First-principles data

Formula	Space group	Case	Theory	Remark	Result
Ta2Mo	I4/mmm, No. 139	(110) slab, 4.5 Å film	HSE06	-	theoretical energy band gap 0.00 eV
Cs2PtTe2	C2/m, No. 12	-	PBEsol	-	theoretical energy band gap 0.83 eV
Cu2HgSiS2Te2	C2, No. 5	Zn_Cu, 1 in 8	PBEsol	doubtful	substitutional energy 0.11 eV
A15 Mo3Al	-	Zn_Mo, 1 in 24	HSE06	-	near-Fermi-level density of states (DOS, window half-width ≈ 0.4 eV) 0.394 states/eV per atom